DFT results

| Compound | Space group | Functional | Calculated least direct gap [eV] |
|---|---|---|---|
| F<sub>5</sub>Fe<sub>2</sub>LiO | Pc, #7 | DFT-HSE06 | 4.39 |